First-principles data

| crystal | symmetry | system | theory | result |
|---|---|---|---|---|
| AlLiO8Se2 | P-4 | - | hybrid DFT (HSE06) | calculated minimum direct band gap 6.13 eV |
| AlGaS3 | R3m | no spin | r²SCAN+rVV10 | calculated minimum direct band gap 0.16 eV |
| BeLi4O4Zn | I-42m | - | hybrid DFT (HSE06) | calculated minimum direct band gap 5.84 eV |
| AsNaZn | P4/nmm | - | hybrid DFT (HSE06) | calculated minimum direct band gap 1.22 eV |
| CrO3Sb | R-3 | - | r²SCAN+U+rVV10 | calculated minimum direct band gap 2.75 eV |
| Li12MnO7 | R-3m | - | r²SCAN+U | calculated minimum direct band gap 3.92 eV |
| As2Se7Si | P1 | - | r²SCAN+rVV10 | calculated minimum direct band gap 1.21 eV |
| rhombohedral FeF3 | R-3c | - | r²SCAN+U | calculated minimum direct band gap 4.15 eV |
| perovskite CaFeO3 | Pnma | - | hybrid DFT (HSE06) | calculated minimum direct band gap 0.83 eV |
| Cl6Cs2CuIn | Fm-3m | - | hybrid DFT (HSE06) | calculated minimum direct band gap 1.53 eV; calculated electronic band gap E_g with SOC included 1.51 eV; ρ 3.96 g/cc; decomposition energy (negative if stable) 41 meV per atom |
| Li2BeCl4 | P-42c | - | r²SCAN0 | calculated minimum direct band gap 8.62 eV; ρ 1.43 g/cc |
| CuLa2O6Ti | P2_1/c | - | hybrid DFT (HSE06) | calculated minimum direct band gap 3.33 eV; ρ 6.56 g/cc; decomposition energy (negative if stable) 37 meV per atom |